First-principles data

[DD-r²SCAN] baddeleyite-type hafnium oxide, Ta-Ba pair (Ta_Hf–Ba_Hf), spin magnetic moments of 1 and 0 μB in charge states 0 and -1, respectively, metastable in charge state -1 (remark: one charge is never the lowest (negative U); such values missed their lab check): vertical emission energy if radiative (electron capture at charge 0) = 3.00 eV, vertical photoionization energy (electron release from charge -1) = 6.02 eV